Simulation summary

Li6PAs (space group P-6m2), +1.5% biaxial strain in the (10-10) plane / PBE / c-axis lattice parameter: 7.817 angstrom / mass per unit volume: 1.923 g/cm3 / mean nearest-neighbour (NN) spacing: 2.525 angstrom / minimum first-shell distance around As: 2.490 angstrom / largest As–ligand distance in the first coordination shell: 2.852 angstrom / ε$_{⊥}$ (normal to the (10$\bar{1}$0) plane): -0.402 %
FeAg (space group R$\bar{3}$m, #166), (10$\bar{1}$0) biaxial strain, ε = +1.6% / PBE / c-axis lattice parameter: 14.10 angstrom / mass per unit volume: 8.833 g/cm3 / mean nearest-neighbour (NN) spacing: 2.729 angstrom / minimum first-shell distance around Fe: 2.729 angstrom / largest Fe–ligand distance in the first coordination shell: 2.844 angstrom / ε$_{⊥}$ (normal to the (10$\bar{1}$0) plane): -1.461 %